Au4GeBi5 (C2/m) by r2SCAN+rVV10 -> hyperbolic window width 0.00 eV, ⟨ε2^inter⟩ (800–2500 nm) 68
WTaTi3 (C2/m, no. 12) by r²SCAN -> hyperbolic window width 0.00 eV, ⟨ε2^inter⟩ (800–2500 nm) 50
ZnRh5Nb4 (P4/mmm, no. 123) by r²SCAN -> hyperbolic window width 0.00 eV, ⟨ε2^inter⟩ (800–2500 nm) 30
Bi3ZnHf5 (P63/mcm, no. 193) by r²SCAN -> hyperbolic window width 0.00 eV, ⟨ε2^inter⟩ (800–2500 nm) 42
Zn4PdRh (C2/m, no. 12) by r²SCAN -> hyperbolic window width 0.00 eV, ⟨ε2^inter⟩ (800–2500 nm) 21
InCuPt (P4/nmm, no. 129) by r²SCAN -> hyperbolic window width 0.00 eV, ⟨ε2^inter⟩ (800–2500 nm) 48
Au2GeSb (R-3m) by r²SCAN -> hyperbolic window width 0.00 eV, ⟨ε2^inter⟩ (800–2500 nm) 49
Al4NiCa (Cmcm, no. 63) by r²SCAN -> hyperbolic window width 0.00 eV, ⟨ε2^inter⟩ (800–2500 nm) 39